RaReF$_{6}$ in R-3m | r2SCAN shifted to the HSE06 gap | ordinary index n$_{o}$ at 589 nm (E ⊥ c): 1.59 | refractive index along the c axis at 589 nm: 1.63